Calculated properties

1. ordered PtS0.75Se1.25 [P3m1], chlorine dopant on a sulfur site (site 1 of 3), substituted fraction x = 1/9: vdW-DF-C09 density of states N(E) averaged over approximately E_F ± 0.4 eV 0.268 states/eV per atom
2. CuPt-ordered In0.5Ga0.5Sb(11-20), slab thickness = 6.8 Å: PBE+D3(BJ) conduction band minimum below the vacuum level 4.44 eV